r2SCAN+rVV10 predicts that C6H6CdN4O4 (P-1) has a stiffness matrix element C11 of 24.0 GPa, a stiffness matrix element C12 of 6.7 GPa, a stiffness matrix element C13 of 14.4 GPa, a stiffness matrix element C22 of 34.7 GPa, a stiffness matrix element C23 of 16.8 GPa and a stiffness matrix element C33 of 68.5 GPa.
r2SCAN+U gives La4V5Si4O22 (P-1) a stiffness matrix element C24 of 2.0 GPa, a stiffness matrix element C25 of 2.7 GPa, a stiffness matrix element C26 of 1.7 GPa, a stiffness matrix element C34 of 1.6 GPa, a stiffness matrix element C35 of 0.5 GPa and a stiffness matrix element C36 of -0.8 GPa.
r2SCAN+rVV10 predicts that ScPSe2S2 (P-1) has a stiffness matrix element C45 of -0.9 GPa, a stiffness matrix element C46 of -1.9 GPa and a stiffness matrix element C56 of 3.6 GPa.
r2SCAN+rVV10 predicts that ZnC2H6 (P21/c) has a stiffness matrix element C46 of -4.1 GPa.
r²SCAN predicts that the lanthanum iron silver carbide La2FeAgC (P4/mmm) has a stiffness matrix element C11 of 155 GPa, a stiffness matrix element C12 of 38.5 GPa, a stiffness matrix element C13 of 31.1 GPa, a stiffness matrix element C33 of 199 GPa, a stiffness matrix element C44 of 25.7 GPa and a stiffness matrix element C66 of 24.8 GPa.
r2SCAN+U predicts that SrCaMnTiO6 (P21) has a stiffness matrix element C46 of 3.9 GPa.
r²SCAN gives RhTi2S4 (C2/m) a stiffness matrix element C46 of 8.7 GPa.
r2SCAN+rVV10 gives the tantalum sulfide TaS5 (P21/m) a stiffness matrix element C11 of 138 GPa, a stiffness matrix element C12 of 16.5 GPa, a stiffness matrix element C13 of 15.1 GPa, a stiffness matrix element C22 of 97.1 GPa, a stiffness matrix element C23 of 7.0 GPa and a stiffness matrix element C33 of 37.1 GPa.
r2SCAN+rVV10 predicts that C12H33F12N6NaO12Si2 (P-1) has a stiffness matrix element C45 of 2.0 GPa, a stiffness matrix element C46 of -3.1 GPa and a stiffness matrix element C56 of -3.7 GPa.
r²SCAN predicts that Cu12Ga3Al (P4/mmm) has a stiffness matrix element C11 of 176 GPa, a stiffness matrix element C12 of 134 GPa, a stiffness matrix element C13 of 140 GPa, a stiffness matrix element C33 of 172 GPa, a stiffness matrix element C44 of 87.6 GPa and a stiffness matrix element C66 of 85.0 GPa.
r²SCAN gives the hafnium nickel antimonide Hf6NiSb2 (P-62m) a stiffness matrix element C11 of 237 GPa, a stiffness matrix element C12 of 91.9 GPa, a stiffness matrix element C13 of 86.6 GPa, a stiffness matrix element C33 of 199 GPa and a stiffness matrix element C44 of 92.5 GPa.
r2SCAN+U predicts that the chromium vanadium oxide Cr2V4O13 (P21/c) has a stiffness matrix element C44 of 24.5 GPa, a stiffness matrix element C55 of 30.3 GPa, a stiffness matrix element C66 of 50.8 GPa, a stiffness matrix element C15 of 20.3 GPa, a stiffness matrix element C25 of 15.6 GPa and a stiffness matrix element C35 of 27.3 GPa.